First-principles data

Formula; Space group; System; Method; Remark; Result
bixbyite In2O3; Ia-3; Ga on In's site next to Si on In's site, charge +1, on the In site with 6 O at 2.13 to 2.23 Å, atom: Si with 4 O at 1.67 to 1.70 Å, part of the defect; r2SCAN; -; net Bader charge on Si in the ground state 3.19 e
bare CoSi2(111), ending in a Si-Co-Si trilayer; -; "surface Co atom (bonded to 7 Si, and to Hf of the adsorbate; 0.6 Å below the adsorbate-free surface's top heavy atom; one of 3 alike) beside intact adsorbed HfCp(NMe2)3, coverage 0.91 per nm²"; PBEsol ΔSCF on r2SCAN+rVV10 geometries; "its lab check passed, but had no case like this; partly dissociated, with a bond stretched by over 18%"; ΔBE(Co 2p3/2) vs. the substrate peak -0.14 eV
4H-SiC; P63mc; C on Si's site next to S on C's site, 4H polytype, charge 0, on the C site with 4 Si at 1.88 to 1.90 Å and the Si site with 4 C at 1.88 to 1.89 Å, atom: C with 3 C at 1.62 Å, part of the defect; r2SCAN ΔSCF; such values missed their lab check; "ΔEB(C 1s) relative to the perfect-crystal C site average 1.20 eV; C 1s BE shift due to initial-state effects, relative to the pristine bulk value averaged over C sites 1.73 eV; final-state relaxation contribution to the C 1s BE shift from the perfect-lattice C site average -0.53 eV"
La-doped wurtzite ZnO with La on 4.17% of cation sites and charge-compensating vacancies on 2.08% of cation sites; -; cell relaxed to zero stress, single Zn45La2O48 SQS, all units switched together via the layered hexagonal phase; HSE06 on r2SCAN+rVV10 geometries; not checked against measurements; energy barrier for polarization reversal 138.2 meV per formula unit
clean (110) surface of tungsten; -; S atom (bonded to 2 H, and to 2 W of the surface) of intact adsorbed H2S, adsorption density 0.88 nm⁻²; r2SCAN ΔSCF on r2SCAN+rVV10 geometries; "its lab check passed, but had no case like this; at best metastable, as a reacted form is lower"; EB(S 2p3/2) (EF = 0, calibrated to one experimental line) 164.31 eV
vacuum-separated ZrO2 (100) slab containing 6 cation planes and constructed from the non-centrosymmetric orthorhombic structure (space group Pca2_1); -; c as the polar axis, adsorbate-free 1×2 supercell of area 51 Å² containing 2 In_Zr and 1 V_O, dopants in the second cation layer from the surface; PBEsol on r2SCAN+rVV10 geometries; not checked against measurements; "solution energy per In from bixbyite-type (C-type) In2O3, precipitating monoclinic ZrO2 0.607 eV per In; doping-induced shift of the dopant-side vacuum level relative to the far-side vacuum level 0.15 eV"
a-SiO2 with 4.1 F/nm²; -; ligand transfer F* + GeCl4 → Cl* + GeFCl3, which hands Cl to a top Si atom (originally bonded to 3 O and 1 F), 1.45 nm² surface cell; r2SCAN+rVV10; "one patch of a glass that a learned potential made; the surface is metastable, as it has a lower form"; d_Cl-Si (new bond, product) 2.01 angstrom
clean GaAs (111)A substrate with the (2×2) surface structure; -; "reaction GaCl3(g) → GaCl2* + Cl* (dissociative adsorption; GaCl2 goes to the As atom and Cl to the Ga atom) at two bonded surface atoms (bare Ga and bare As), 1.66 nm² surface cell"; r2SCAN+rVV10; -; "d(Ga–As) at the TS (bond formed) 2.40 angstrom; d(Cl–Ga) at the TS (bond formed) 2.32 angstrom; TS bond length of the Ga–Cl bond that is cleaved 2.68 angstrom; lower bound on the size of the imaginary frequency along the reaction coordinate at the TS 71 cm^-1"